Computed values

## Sn4TaS6Se4 (P3m1)
BEEF-vdW results
atomic volume: 26.1 Å3/atom

## C10F8N2 (P2_1/c)
rVV10 results
ΔEf: -0.64 eV/atom

## NbB3 (R-3m)
PET-OMat-S (machine-learned potential) results
atomic volume: 9.1 Å3/atom

## TaRb2Br6 (Fm-3m), in the K2TaBr6 lattice
LAK results
DOS within ~0.2 eV of EF: 0.989 states/eV per atom

## scheelite-type BaWO4 (I41/a)
PBEsol results
remark: doubtful
electron effective mass: 1.60 mₑ

## delafossite copper(I) aluminate (R-3m), +1% strain applied along the [1-100] axis
r²SCAN results
theoretical energy band gap: 2.24 eV

## cubic perovskite potassium manganese trichloride
r²SCAN results
remark: doubtful
electron effective mass: 3.07 mₑ

## HMgOF (Pmn21)
GW (G0W0 from r2SCAN) results
theoretical energy band gap: 8.94 eV

## AuMgBa (P-62m), +3% strain along the [11-20] axis, no transverse cell relaxation
r²SCAN results
remark: doubtful: the cells may differ in a second way, such as a distortion that only some of them made, so their differences needn't come from the stated change
DOS within ~0.2 eV of EF: 0.697 states/eV per atom

## CO2 (Pa-3)
r2SCAN+rVV10 results
polycrystalline shear modulus in the Voigt-Reuss-Hill approximation: 6.21 GPa
modulus of elasticity (Hill average): 16.21 GPa
elastic stiffness coefficient c11: 19.45 GPa
elastic stiffness coefficient c12: 11.07 GPa
elastic stiffness coefficient c44: 8.09 GPa
experiment: Young's modulus = 13.12 GPa (solid, 80 K)

## Ta2FeTeS5 (Cm)
rVV10 results
ΔEf: -0.78 eV/atom

## Sn2InAg8 (C2/m)
PBEsol results
atomic volume: 18.3 Å3/atom